First-principles data

Measurements on unstrained MnRhNiSn (L2_1 Heusler, Fm-3m) find a saturation moment per atom of 1.01 μB.
Task: estimate the PBEsol result for MnRhNiSn in F-43m (+2% biaxial strain in the (111) plane).
Answer: net spin moment 1.06 μB/atom

Task: estimate the RPBE result for La₂NiAlO₆ in C2/m.
Answer: net spin moment 0.10 μB/atom

Task: estimate the PBE result for Ni₄MnGe₃ in I4/mmm (on the lattice of Ni4MnCu3).
Answer: net spin moment 0.41 μB/atom

Task: estimate the vdW-DF2 result for TaVO₄ in Cmmm.
Answer: net spin moment 0.33 μB/atom

Task: estimate the PBE result for a sheet of VAsBr (+1% biaxial strain in its plane) (remark: doubtful: the smearing may have much effect on the result).
Answer: net spin moment 0.28 μB/atom

Task: estimate the revPBE result for TiAl3O6 in R3.
Answer: net spin moment 0.10 μB/atom

Q: What does PBEsol give for NbCrSe2 in P-6m2 (remark: not the ground state)?
A: The net spin moment is 1.05 μB/atom.

Task: estimate the WC result for RuPbGeTaO₆ in F4̄3m.
Answer: net spin moment 0.08 μB/atom

Q: What does HSE03 give for MnPS3 in C2/m (+1% biaxial strain in the (001) plane)?
A: The net spin moment is 0.00 μB/atom.

Task: estimate the PBEsol result for Ru₅Co₂MnNi₂ in P4/mmm (on the lattice of Fe5Co2MnNi2).
Answer: net spin moment 0.53 μB/atom

Q: What does LDA give for MgNi2Zn in Fm-3m (on the lattice of MgNi2Sn)?
A: The net spin moment is 0.00 μB/atom.

Task: estimate the PBE result for BaSr₂Ru₃O₉ in P4/mmm (-3% uniaxial strain along [100], other dimensions held).
Answer: net spin moment 0.34 μB/atom

Experimentally, unstrained Ni (Fm-3m) has a saturation moment per atom of 0.6 μB (bulk value).
Task: estimate the PBEsol result for fcc Ni (+0.75% biaxial strain in the (111) plane).
Answer: net spin moment 0.61 μB/atom

Q: What does PBE give for Y₁₀FeIn₃ in P6₃/mmc?
A: The net spin moment is 0.00 μB/atom.

Task: estimate the WC result for LiLaVAs₂ in Pmmm (spins alternating (001) planes).
Answer: net spin moment 0.00 μB/atom

Q: What does PBEsol give for SnVH3 in Cmcm?
A: The net spin moment is 0.31 μB/atom.

Q: What does PBEsol give for Ba2MnVO6 in Pmm2 (+3% biaxial strain in the (001) plane)?
A: The net spin moment is 0.38 μB/atom.

Task: estimate the PBEsol result for ilmenite-type MnGeO₃ in R3̄ (-2% uniaxial strain along [0001]).
Answer: net spin moment 0.00 μB/atom

Task: estimate the PBE result for a nanosheet of TaVS₂Se₂ (on the lattice of TaNbS2Se2).
Answer: net spin moment 0.25 μB/atom

Q: What does optB88-vdW give for TiCl₂ in P3̄m1 (at 0.5 GPa) (remark: doubtful)?
A: The net spin moment is 0.06 μB/atom.

Q: What does PBE give for CoCuSnBi in P3m1 (on the lattice of AuCuSnBi)?
A: The net spin moment is 0.14 μB/atom.

Q: What does revPBE give for layered LiNiO₂ in R3̄m (+1.6% biaxial strain in the (0001) plane)?
A: The net spin moment is 0.25 μB/atom.

Q: What does LDA give for MnFePdNi₅ in P4/mmm?
A: The net spin moment is 1.14 μB/atom.

Q: What does PBE+D3(BJ) give for WVS₄ in P6̄m2?
A: The net spin moment is 0.13 μB/atom.